We ran HSE06 on NaMnCl3 (space group R-3) (+1.5% biaxial strain in the (11-20) plane) (remark: without LO-TO splitting) and found that its highest optical phonon frequency at Γ is 233 cm-1.
We ran LDA on PbSnSeS (space group C2/m) (remark: doubtful: it includes the strain energy of another functional's geometry) and found that its formation energy from the elements is -0.50 eV per atom.
When SnFe3Ge2 (space group P6/mmm) (under uniaxial strain of -0.5% in the [11-20] direction) is calculated with LDA, the net spin moment is 0.61 μB/atom.
We ran PBEsol on LiSrCuCl3F3 (space group P1) (remark: not the ground state; doubtful) and found that its maximum phonon frequency at Γ (simulation cell) is 402.4 cm-1.
We ran PBEsol on Ti2WNbRu4 (space group P4/mmm) and found that its mean atomic volume is 14.6 Å³ per atom.
We ran optB88-vdW on Lu3FeSb (space group Pm-3m) and found that its mean atomic volume is 24.9 Å³ per atom.
We ran MACE-MPA-0 (machine-learned potential) on Ta2NbC2Si (space group I4mm) and found that its lowest optical phonon frequency at Γ (imaginary shown as negative) is 73.02 cm-1.
We ran SCAN on MgNbCu4 (space group F-43m) and found that its computed bandgap is 0.00 eV.